DFT results

Hf₆RuZn₅ in Cmmm
functional: r2SCAN
mean Bader basin volume (Hf): 15.7 Å³
mean Bader basin volume (Ru): 24.0 Å³
mean Bader basin volume (Zn): 18.4 Å³